{"formula": "CoNiSnSi", "sg": "P4mm", "case": "under biaxial strain of -0.5% in the (001) plane", "xc": "DFT (PBE)", "remark": "doubtful", "N(E) within ~0.2 eV of EF [states/eV per atom]": 0.641}
{"formula": "In3NSb2", "sg": "P3m1", "xc": "rSCAN", "N(E) within ~0.2 eV of EF [states/eV per atom]": 0.206}
{"formula": "MoReS3Se", "sg": "P3m1", "xc": "DFT (LDA)", "N(E) within ~0.2 eV of EF [states/eV per atom]": 0.594, "electron spin polarization in an energy window around EF [%]": 3.77, "highest spin moment of any atom [μ_B]": 0.115}
{"formula": "Sn2Si3", "sg": "Imm2", "case": "-0.5% biaxial strain in the (100) plane", "xc": "DFT (PBEsol)", "N(E) within ~0.2 eV of EF [states/eV per atom]": 0.051, "energy relative to the unstrained structure [meV/atom]": 0.550, "mean in-plane stress (negative in compression) [GPa]": -0.715}